Relaxed structures from a DFT study of PH3 adsorbed on fluorinated wurtzite ZnO(0001), with 5.6 bridging F per nm²

They can include metastable forms and reference structures, such as a clean host or a free molecule. Learned potentials proposed many of the starting structures, and made any amorphous part.

A slab (F6H9O48PZn48), relaxed in r2SCAN+rVV10 with the first 54 atoms held:
112
Lattice="11.174 0 0 -5.587 9.677 0 0 0 28" pbc="T T F"
H 0.863 1.576 5
H 6.45 1.576 5
H 0.863 4.802 5
H 6.45 4.801 5
H 0.863 8.027 5
H 6.45 8.027 5
O 0.86 1.577 5.964
O 6.447 1.577 5.964
O 3.672 3.197 5.997
O 9.259 3.197 5.997
O 0.86 4.803 5.964
O 6.447 4.803 5.964
O -1.915 6.423 5.997
O 3.672 6.423 5.997
O 0.86 8.028 5.964
O 6.447 8.029 5.964
O -1.915 9.648 5.997
O 3.672 9.649 5.997
Zn 4.475 1.585 6.592
Zn 10.062 1.585 6.592
Zn 1.898 3.19 6.626
Zn 7.486 3.19 6.626
Zn -1.112 4.81 6.592
Zn 4.475 4.81 6.592
Zn -3.688 6.416 6.626
Zn 1.899 6.416 6.626
Zn -1.112 8.036 6.592
Zn 4.475 8.036 6.592
Zn -3.688 9.642 6.626
Zn 1.898 9.642 6.626
O 4.606 1.587 8.586
O 10.193 1.587 8.586
O 1.752 3.179 8.559
O 7.339 3.179 8.559
O -0.981 4.812 8.586
O 4.606 4.812 8.586
O 1.752 6.405 8.559
O 7.339 6.405 8.559
O -0.981 8.038 8.586
O 4.606 8.038 8.586
O -3.836 9.63 8.559
O 1.752 9.63 8.559
Zn 3.638 3.2 9.166
Zn 9.225 3.2 9.166
Zn -1.949 6.425 9.166
Zn 3.638 6.425 9.166
Zn -1.949 9.651 9.166
Zn 3.638 9.651 9.166
Zn 0.864 1.565 9.272
Zn 6.451 1.565 9.272
Zn 0.864 4.791 9.272
Zn 6.451 4.79 9.272
Zn 0.864 8.016 9.272
Zn 6.451 8.016 9.272
O 3.604 3.166 11.142
O 9.164 3.207 11.13
O -1.983 6.445 11.142
O 3.577 6.405 11.13
O -1.996 9.645 11.127
O 3.611 9.644 11.114
O 0.879 1.596 11.219
O 6.457 1.584 11.23
O 0.89 4.799 11.233
O 6.477 4.802 11.233
O 0.87 8.016 11.23
O 6.466 8.004 11.219
Zn 10.141 1.593 11.673
Zn -1.028 4.816 11.679
Zn 4.559 4.796 11.678
Zn 4.554 8.019 11.673
Zn 4.557 1.553 11.757
Zn -1.03 8.059 11.756
Zn -3.816 9.639 11.889
Zn 1.793 9.639 11.89
Zn 1.796 3.191 11.952
Zn 7.362 3.185 11.962
Zn 1.775 6.416 11.962
Zn 7.383 6.409 11.952
O 10.108 1.608 13.603
O -1.053 4.832 13.611
O 4.534 4.778 13.611
O 4.521 8.002 13.603
O 4.543 1.487 13.705
O -1.045 8.123 13.703
O 1.866 9.639 13.843
O -3.876 9.639 13.85
O 1.825 3.187 13.962
O 7.38 3.184 13.977
O 1.792 6.419 13.977
O 7.412 6.414 13.962
Zn 3.746 3.153 14.308
Zn 9.3 3.219 14.292
Zn 3.713 6.391 14.291
Zn -1.841 6.457 14.308
Zn 3.746 9.643 14.268
Zn -2.006 9.643 14.447
Zn 0.686 1.585 14.481
Zn 0.69 4.806 14.542
Zn 6.276 4.798 14.543
Zn 6.273 8.018 14.48
Zn 6.341 1.524 14.554
Zn 0.752 8.08 14.556
F -0.279 3.219 15.626
F 5.308 6.395 15.626
F 5.312 9.646 15.625
F 5.273 3.194 15.673
F -0.314 6.424 15.672
F 0.319 9.645 15.856
P -2.12 9.653 16.829
H 4.096 1.064 17.454
H -1.493 8.573 17.469
H -3.357 9.659 17.513

A slab (F6H9O48PZn48), relaxed in r2SCAN+rVV10 with the first 54 atoms held:
112
Lattice="11.174 0 0 -5.587 9.677 0 0 0 28" pbc="T T F"
H 0.863 1.576 5
H 6.45 1.576 5
H 0.863 4.802 5
H 6.45 4.801 5
H 0.863 8.027 5
H 6.45 8.027 5
O 0.86 1.577 5.964
O 6.447 1.577 5.964
O 3.672 3.197 5.997
O 9.259 3.197 5.997
O 0.86 4.803 5.964
O 6.447 4.803 5.964
O -1.915 6.423 5.997
O 3.672 6.423 5.997
O 0.86 8.028 5.964
O 6.447 8.029 5.964
O -1.915 9.648 5.997
O 3.672 9.649 5.997
Zn 4.475 1.585 6.592
Zn 10.062 1.585 6.592
Zn 1.898 3.19 6.626
Zn 7.486 3.19 6.626
Zn -1.112 4.81 6.592
Zn 4.475 4.81 6.592
Zn -3.688 6.416 6.626
Zn 1.899 6.416 6.626
Zn -1.112 8.036 6.592
Zn 4.475 8.036 6.592
Zn -3.688 9.642 6.626
Zn 1.898 9.642 6.626
O 4.606 1.587 8.586
O 10.193 1.587 8.586
O 1.752 3.179 8.559
O 7.339 3.179 8.559
O -0.981 4.812 8.586
O 4.606 4.812 8.586
O 1.752 6.405 8.559
O 7.339 6.405 8.559
O -0.981 8.038 8.586
O 4.606 8.038 8.586
O -3.836 9.63 8.559
O 1.752 9.63 8.559
Zn 3.638 3.2 9.166
Zn 9.225 3.2 9.166
Zn -1.949 6.425 9.166
Zn 3.638 6.425 9.166
Zn -1.949 9.651 9.166
Zn 3.638 9.651 9.166
Zn 0.864 1.565 9.272
Zn 6.451 1.565 9.272
Zn 0.864 4.791 9.272
Zn 6.451 4.79 9.272
Zn 0.864 8.016 9.272
Zn 6.451 8.016 9.272
O 3.604 3.166 11.142
O 9.163 3.206 11.13
O -1.983 6.445 11.142
O 3.576 6.405 11.13
O -1.996 9.644 11.127
O 3.611 9.644 11.114
O 0.879 1.596 11.219
O 6.457 1.584 11.23
O 0.89 4.799 11.233
O 6.477 4.801 11.233
O 0.87 8.016 11.23
O 6.466 8.004 11.219
Zn 10.141 1.593 11.673
Zn -1.028 4.816 11.678
Zn 4.559 4.796 11.678
Zn 4.554 8.018 11.673
Zn 4.557 1.552 11.757
Zn -1.03 8.059 11.756
Zn -3.817 9.639 11.889
Zn 1.793 9.639 11.89
Zn 1.796 3.191 11.952
Zn 7.362 3.184 11.961
Zn 1.775 6.416 11.962
Zn 7.383 6.409 11.952
O 10.108 1.607 13.603
O -1.054 4.832 13.611
O 4.533 4.778 13.611
O 4.52 8.002 13.604
O 4.543 1.486 13.704
O -1.045 8.122 13.704
O 1.865 9.64 13.843
O -3.877 9.64 13.85
O 1.824 3.188 13.962
O 7.379 3.185 13.977
O 1.792 6.419 13.977
O 7.411 6.415 13.962
Zn 3.745 3.152 14.308
Zn 9.3 3.219 14.291
Zn 3.713 6.391 14.292
Zn -1.842 6.456 14.308
Zn 3.745 9.643 14.268
Zn -2.006 9.642 14.446
Zn 0.686 1.586 14.481
Zn 0.689 4.806 14.542
Zn 6.276 4.798 14.543
Zn 6.273 8.018 14.48
Zn 6.34 1.524 14.555
Zn 0.752 8.081 14.556
F -0.28 3.218 15.626
F 5.308 6.394 15.626
F 5.311 9.645 15.625
F 5.273 3.191 15.672
F -0.314 6.421 15.672
F 0.318 9.643 15.856
P -2.12 9.642 16.828
H 4.092 1.051 17.461
H -1.493 8.559 17.463
H -3.359 9.641 17.509

A slab (F6H9O48PZn48), relaxed in r2SCAN+rVV10 with the first 54 atoms held:
112
Lattice="11.174 0 0 -5.587 9.677 0 0 0 28" pbc="T T F"
H 0.863 1.576 5
H 6.45 1.576 5
H 0.863 4.802 5
H 6.45 4.801 5
H 0.863 8.027 5
H 6.45 8.027 5
O 0.86 1.577 5.964
O 6.447 1.577 5.964
O 3.672 3.197 5.997
O 9.259 3.197 5.997
O 0.86 4.803 5.964
O 6.447 4.803 5.964
O -1.915 6.423 5.997
O 3.672 6.423 5.997
O 0.86 8.028 5.964
O 6.447 8.029 5.964
O -1.915 9.648 5.997
O 3.672 9.649 5.997
Zn 4.475 1.585 6.592
Zn 10.062 1.585 6.592
Zn 1.898 3.19 6.626
Zn 7.486 3.19 6.626
Zn -1.112 4.81 6.592
Zn 4.475 4.81 6.592
Zn -3.688 6.416 6.626
Zn 1.899 6.416 6.626
Zn -1.112 8.036 6.592
Zn 4.475 8.036 6.592
Zn -3.688 9.642 6.626
Zn 1.898 9.642 6.626
O 4.606 1.587 8.586
O 10.193 1.587 8.586
O 1.752 3.179 8.559
O 7.339 3.179 8.559
O -0.981 4.812 8.586
O 4.606 4.812 8.586
O 1.752 6.405 8.559
O 7.339 6.405 8.559
O -0.981 8.038 8.586
O 4.606 8.038 8.586
O -3.836 9.63 8.559
O 1.752 9.63 8.559
Zn 3.638 3.2 9.166
Zn 9.225 3.2 9.166
Zn -1.949 6.425 9.166
Zn 3.638 6.425 9.166
Zn -1.949 9.651 9.166
Zn 3.638 9.651 9.166
Zn 0.864 1.565 9.272
Zn 6.451 1.565 9.272
Zn 0.864 4.791 9.272
Zn 6.451 4.79 9.272
Zn 0.864 8.016 9.272
Zn 6.451 8.016 9.272
O 3.578 3.192 11.123
O 9.187 3.163 11.144
O -2.011 6.424 11.12
O 3.576 6.413 11.12
O -2.009 9.645 11.123
O 3.6 9.674 11.144
O 0.88 1.575 11.242
O 6.469 1.575 11.234
O 0.879 4.813 11.221
O 6.481 4.79 11.229
O 0.894 8.036 11.229
O 6.466 8.014 11.222
Zn 4.551 1.58 11.672
Zn -1.04 4.806 11.658
Zn 4.56 4.805 11.66
Zn -1.027 8.033 11.66
Zn 4.547 8.032 11.658
Zn 10.163 1.58 11.792
Zn 1.772 3.203 11.94
Zn -3.815 9.624 11.941
Zn 7.38 3.182 11.958
Zn 1.777 6.417 11.954
Zn 7.364 6.41 11.954
Zn 1.793 9.645 11.958
O 4.505 1.579 13.604
O -1.081 4.834 13.574
O 4.533 4.79 13.585
O -1.054 8.045 13.584
O 4.506 8.001 13.574
O 10.214 1.579 13.763
O 1.781 3.249 13.941
O -3.806 9.582 13.942
O 7.405 3.176 13.968
O 1.789 6.426 13.96
O 7.376 6.405 13.96
O 1.817 9.655 13.968
Zn -1.85 3.223 14.339
Zn 3.698 3.2 14.274
Zn -1.883 6.442 14.281
Zn 3.704 6.393 14.281
Zn -1.889 9.635 14.274
Zn 3.737 9.612 14.339
Zn 6.261 1.577 14.526
Zn 6.271 4.78 14.527
Zn 0.644 4.86 14.54
Zn 6.231 7.973 14.541
Zn 0.683 8.052 14.527
Zn 0.844 1.578 14.576
F 5.273 3.171 15.627
F 5.269 6.319 15.629
F -0.319 6.517 15.629
F -0.315 9.665 15.627
F -0.451 3.569 15.767
F 5.136 9.267 15.768
P 1.118 1.577 16.945
H 1.762 0.503 17.594
H -0.097 1.58 17.64
H 1.77 2.644 17.596

A slab (F6H9O48PZn48), relaxed in r2SCAN+rVV10 with the first 54 atoms held:
112
Lattice="11.174 0 0 -5.587 9.677 0 0 0 28" pbc="T T F"
H 0.863 1.576 5
H 6.45 1.576 5
H 0.863 4.802 5
H 6.45 4.801 5
H 0.863 8.027 5
H 6.45 8.027 5
O 0.86 1.577 5.964
O 6.447 1.577 5.964
O 3.672 3.197 5.997
O 9.259 3.197 5.997
O 0.86 4.803 5.964
O 6.447 4.803 5.964
O -1.915 6.423 5.997
O 3.672 6.423 5.997
O 0.86 8.028 5.964
O 6.447 8.029 5.964
O -1.915 9.648 5.997
O 3.672 9.649 5.997
Zn 4.475 1.585 6.592
Zn 10.062 1.585 6.592
Zn 1.898 3.19 6.626
Zn 7.486 3.19 6.626
Zn -1.112 4.81 6.592
Zn 4.475 4.81 6.592
Zn -3.688 6.416 6.626
Zn 1.899 6.416 6.626
Zn -1.112 8.036 6.592
Zn 4.475 8.036 6.592
Zn -3.688 9.642 6.626
Zn 1.898 9.642 6.626
O 4.606 1.587 8.586
O 10.193 1.587 8.586
O 1.752 3.179 8.559
O 7.339 3.179 8.559
O -0.981 4.812 8.586
O 4.606 4.812 8.586
O 1.752 6.405 8.559
O 7.339 6.405 8.559
O -0.981 8.038 8.586
O 4.606 8.038 8.586
O -3.836 9.63 8.559
O 1.752 9.63 8.559
Zn 3.638 3.2 9.166
Zn 9.225 3.2 9.166
Zn -1.949 6.425 9.166
Zn 3.638 6.425 9.166
Zn -1.949 9.651 9.166
Zn 3.638 9.651 9.166
Zn 0.864 1.565 9.272
Zn 6.451 1.565 9.272
Zn 0.864 4.791 9.272
Zn 6.451 4.79 9.272
Zn 0.864 8.016 9.272
Zn 6.451 8.016 9.272
O 3.591 3.193 11.127
O 9.198 3.193 11.114
O -2.01 6.432 11.13
O 3.604 6.391 11.142
O 3.576 9.631 11.13
O -1.983 9.671 11.142
O 0.879 1.553 11.219
O 6.457 1.565 11.23
O 0.879 4.822 11.219
O 6.458 4.81 11.23
O 0.89 8.025 11.233
O 6.477 8.027 11.233
Zn 10.141 1.567 11.673
Zn -1.033 4.819 11.673
Zn -1.028 8.042 11.678
Zn 4.559 8.021 11.678
Zn 4.557 1.608 11.757
Zn 4.557 4.779 11.756
Zn 1.771 3.188 11.889
Zn 7.38 3.187 11.89
Zn 1.796 6.417 11.952
Zn 7.362 6.41 11.961
Zn -3.791 9.635 11.952
Zn 1.775 9.642 11.961
O 10.108 1.551 13.603
O -1.067 4.833 13.604
O 4.533 8.004 13.611
O -1.054 8.058 13.611
O 4.542 1.672 13.704
O 4.543 4.713 13.704
O 7.452 3.188 13.843
O 1.71 3.189 13.85
O 1.824 6.414 13.962
O 7.379 6.41 13.977
O -3.763 9.641 13.962
O 1.792 9.645 13.977
Zn 3.745 0.006 14.308
Zn -1.842 3.192 14.268
Zn -1.874 6.445 14.292
Zn 3.745 6.379 14.308
Zn 3.713 9.617 14.291
Zn 3.581 3.193 14.446
Zn 0.686 1.567 14.481
Zn 0.686 4.812 14.481
Zn 0.689 8.033 14.542
Zn 6.276 8.024 14.543
Zn 6.339 1.629 14.557
Zn 6.341 4.75 14.554
F -0.276 3.194 15.625
F -0.28 6.444 15.626
F 5.308 9.62 15.626
F 5.272 6.419 15.673
F -0.314 9.648 15.672
F 5.906 3.193 15.856
P 3.468 3.21 16.828
H 4.091 2.129 17.472
H 2.229 3.221 17.51
H 4.098 4.298 17.451
